| Formula | Space group | Case | Method | Remark | Defect formation energy E^f for a mid-gap Fermi level [eV] |
|---|---|---|---|---|---|
| TbSF | P4/nmm | Tb vacancy, in the growth that favours it most | r2SCAN with HSE06 band edges | further charges may be stable | 2.70 |
| barium metatitanate (BaTiO3) | No. 20 | vacant Ba site, 8c position, (x, y, z) = (0.01, 0.33, 0.1), growth chemical potentials minimizing the defect's E_form | r2SCAN with HSE06 band edges | - | 1.42 |